Compound & Space group & System & Theory & Formation energy from the elements [eV per atom] & expt. \\
\hline
tetragonal calcium uranate & I4_1/amd & ISPIN = 1 & r²SCAN & -3.4 & CaUO4 (R-3m): formation enthalpy = -478.4 kcal/mol (298 K) \\
orthorhombic Y3IrGe2 (yttrium iridium germanide) & Cmcm & - & r²SCAN & -0.9 & - \\
tetragonal Cs3Ca2Br2Cl5 & I4/mmm & - & r²SCAN+rVV10 & -2.5 & - \\
cubic Cs-K compound CsK2 & Fd-3m & - & GGA-PBEsol & 0.0 & - \\
Cu16ReB15S32 & P-4 & - & r²SCANh & -0.4 & - \\
orthorhombic RbReO3 (rubidium rhenium oxide) & Cmmm & - & r²SCANh & -1.8 & - \\
orthorhombic Hf-Pd-Pt compound Hf2Pd4Pt9 & Cmmm & - & r²SCAN & -0.6 & - \\
Nb4GeB4 & Immm & - & r²SCAN & -0.6 & - \\
BiMgSbO6 & P321 & - & r²SCAN+rVV10 & -1.7 & - \\
tetragonal Cs2ZnTe2 (cesium zinc telluride) & P-4m2 & - & r²SCAN+rVV10 & -0.9 & - \\
Sc2ZrN2 & P-3m1 & - & r²SCAN+rVV10 & -1.8 & - \\
V2Mo3Te10 & C2/m & - & r²SCAN+D4 & -0.3 & - \\
tetragonal silicon diselenide & P-4m2 & - & HSE06+D3 & -0.4 & SiSe2 (phase not stated): formation enthalpy = -177.6 kJ/mol, or -0.6136 eV/atom (single crystal, 298.15 K, fluorine combustion calorimetry) \\
hexagonal InAlS3 (indium aluminum sulfide) & P6_1 & - & HSE06 & -0.9 & - \\
Ta4Os & I4/m & - & r²SCAN & -0.3 & - \\
tetragonal calcium diazenide & I4/mmm & - & r²SCAN & -0.6 & - \\
perovskite cadmium titanium oxide & Pnma & - & HSE06+D3 & -2.4 & CdTiO3 (α): formation enthalpy = -294.42 kcal/mol (298 K) \\
Ti9Cd2Tl2Al2C5 & P3m1 & - & r²SCAN+rVV10 & -0.7 & - \\
orthorhombic Mo3Sb2O12 & Pbcn & - & r²SCAN & -1.9 & - \\
Cu6Sn5 & C2/m & - & GGA-PBEsol & 0.0 & Cu6Sn5 (NiAs type, P63/mmc): formation enthalpy = -67.1 kJ/mol \\
tetragonal Na3Sr4AgTe4F4 & P-42m & - & r²SCAN+rVV10 & -2.4 & - \\
rhombohedral CuHf2N3 (copper hafnium nitride) & R-3m & - & r²SCAN & -1.4 & - \\
hexagonal BaLaBeO3F & P-6m2 & - & r²SCAN+rVV10 & -3.3 & - \\
VFe5CoPd & P4/mmm & - & r²SCAN & -0.1 & - \\